DFT results

1. KHS [P21/m]: evGW0@r2SCAN calculated minimum vertical band gap 6.234 eV